Simulation summary

θ-alumina (C2/m), hydrogen–magnesium complex (H(i)–Mg(Al)), charge +1, spin 1/2, on the Al site with 6 O at a mean 1.93 Å, about C1 symmetry, nucleus: O with 2 Al at 1.73 Å and 1 Mg at 1.94 Å, 2.82 Å from the atom with the most spin / r2SCAN on HSE06 geometries (remark: HSE06, which gave the structure, may spread the hole too far; in a test radical the isotropic part was over 25% off the all-electron value) / isotropic ¹⁷O hyperfine coupling a: -6.38 MHz / axial ¹⁷O hyperfine coupling b (A∥ = a + 2b): -7.49 MHz
beta-gallium oxide, sulfur–iron complex (SO–FeGa), charge 0, spin 5/2, on the O site with 3 Ga at a mean 1.91 Å and the Ga site with 6 O at a mean 2.00 Å, about C1 symmetry, nucleus: O with 3 Ga at 1.88 to 2.10 Å and 1 Fe at 2.10 Å, 2.1 Å from the atom with the most spin / PBEsol on HSE06 geometries / isotropic ¹⁷O hyperfine coupling a: -10.7 MHz / axial ¹⁷O hyperfine coupling b (A∥ = a + 2b): -3.25 MHz / quadrupole coupling eQVzz/h of ¹⁷O: -2.70 MHz / net spin on the atom (in its Voronoi cell): 0.100 electrons